DFT results

[r²SCAN+rVV10] bare Co(0001) slab, surface Co atom (bonded to 9 Co, and to Ga of the adsorbate; 0.2 Å above the adsorbate-free surface's top heavy atom; one of 3 alike) beside intact adsorbed GaEt3, θ = 1.19 nm⁻² (remark: at best metastable, as a reacted form is lower): Co-Co bond length (min) = 2.46 Å, max. Co-Co bond distance = 2.54 Å, distance from surface Co to the bonded Ga atom of the adsorbate = 2.56 Å